Computed values

1. monoclinic ZrO2 [P21/c], Al on Zr's site next to Ta on Zr's site, charge +1, spin 1/2, about C1 symmetry, nucleus: Zr with 7 O at 2.04 to 2.31 Å, 2.31 Å from the atom with the most spin: PBEsol on HSE06 geometries (remark: a lower, rearranged state exists; the isotropic part lacks core polarization) anisotropic component (A∥ − A_iso)/2 of the ⁹¹Zr hyperfine tensor 0.43 MHz
2. HfZrO4 [Pc], Ga on Hf's site next to interstitial H, polar orthorhombic phase, Hf and Zr in alternate (001) planes, charge -1, spin 1/2, about C1 symmetry, nucleus: Zr with 7 O at 2.03 to 2.28 Å, 3.28 Å from the atom with the most spin: PBEsol on HSE06 geometries (remark: this charge is never the stable one; the isotropic part lacks core polarization) anisotropic component (A∥ − A_iso)/2 of the ⁹¹Zr hyperfine tensor -0.61 MHz